When electron-impact ion-pair formation from gas-phase BCl₂(OH) giving BCl(OH)⁺ and Cl⁻ is calculated with CCSD(T)//ωB97X-D3(BJ) (remark: not checked against measurements), the thermochemical threshold energy at 0 K is 8.67 eV. We ran CCSD(T)//ωB97X-D3(BJ) on the gas-phase dissociative electron attachment e⁻ + SiH(OEt)2 → SiH(OEt) + OEt⁻ (remark: not checked against measurements) and found that its thermochemical threshold energy at 0 K is 1.67 eV. We ran r2SCAN-D4//ωB97X-D3(BJ) on the gas-phase dissociative electron attachment e⁻ + Ir(MeCp)(CO)2 → Ir(CO)2 + MeCp⁻ (remark: not checked against measurements) and found that its thermochemical threshold energy at 0 K is 2.53 eV. When SiCl⁻ formation through loss of neutral SiH₃ in DEA to gaseous Si(SiH₃)Cl is calculated with B2GP-PLYP-D3(BJ)//ωB97X-D3(BJ) (remark: not checked against measurements), the thermochemical threshold energy at 0 K is 1.22 eV. When the gas-phase dissociative ionization e⁻ + ZrCl2(NEtMe) → ZrCl(NEtMe)⁺ (rearranged) + Cl + 2 e⁻ is calculated with B2GP-PLYP-D3(BJ)//ωB97X-D3(BJ) (remark: not checked against measurements), the thermochemical threshold energy at 0 K is 11.22 eV. When the gas-phase dissociative electron attachment e⁻ + ZrCp(OH)2 → ZrCp(OH)⁻ + OH is calculated with B2GP-PLYP-D3(BJ)//ωB97X-D3(BJ) (remark: not checked against measurements; a ground state's spin is unsure), the thermochemical threshold energy at 0 K is 5.28 eV. When the reaction CuCl₂(g) + e⁻ → CuCl⁻(g) + Cl(g) is calculated with B2GP-PLYP-D3(BJ)//ωB97X-D3(BJ) (remark: not checked against measurements; the double hybrid and the other functionals disagree), the thermochemical threshold energy at 0 K is 0.51 eV. When the gas-phase dissociative electron attachment e⁻ + AlCl(OtBu) → AlCl + OtBu⁻ is calculated with CCSD(T)//ωB97X-D3(BJ) (remark: not checked against measurements), the thermochemical threshold energy at 0 K is 1.07 eV. We ran ωB97M-V//ωB97X-D3(BJ) on RuBr(CO)₃⁻ formation through loss of neutral CO in DEA to gaseous RuBr(CO)₄ (remark: not checked against measurements) and found that its thermochemical threshold energy at 0 K is -1.67 eV. When the gas-phase ion-pair formation e⁻ + AlMe2(O2CH) → AlMe2⁺ + O2CH⁻ + e⁻ is calculated with CCSD(T)//ωB97X-D3(BJ) (remark: not checked against measurements), the thermochemical threshold energy at 0 K is 8.78 eV. When the gas-phase electron-impact dissociative ionization COF₂ + e⁻ → O⁺ + CF₂ + 2e⁻ is calculated with ωB97M-V//ωB97X-D3(BJ) (remark: not checked against measurements), the thermochemical threshold energy at 0 K is 20.52 eV. When the gas-phase dissociative ionization e⁻ + Nb(NtBu)Cl3 → Nb(NtBu)Cl2⁺ + Cl + 2 e⁻ is calculated with PBE0-D3(BJ)//ωB97X-D3(BJ) (remark: not checked against measurements), the thermochemical threshold energy at 0 K is 12.10 eV. We ran B2GP-PLYP-D3(BJ)//ωB97X-D3(BJ) on the gas-phase dissociative electron attachment e⁻ + Hf(OMe)4(OH2) → Hf(OMe)4⁻ + H2O (remark: not checked against measurements) and found that its thermochemical threshold energy at 0 K is 1.24 eV. We ran CCSD(T)//ωB97X-D3(BJ) on SeO₂(OH)⁻ formation through loss of neutral OH in DEA to gaseous SeO₂(OH)₂ (remark: not checked against measurements) and found that its thermochemical threshold energy at 0 K is -1.02 eV. When the gas-phase ion-pair formation e⁻ + GePhCl3 → GeCl3⁻ + Ph⁺ + e⁻ is calculated with B2GP-PLYP-D3(BJ)//ωB97X-D3(BJ) (remark: not checked against measurements), the thermochemical threshold energy at 0 K is 8.21 eV. We ran r2SCAN-D4//ωB97X-D3(BJ) on the gas-phase ion-pair formation e⁻ + IrMeF3 → IrMeF2⁺ + F⁻ + e⁻ (remark: not checked against measurements; a ground state's spin is unsure) and found that its thermochemical threshold energy at 0 K is 9.50 eV.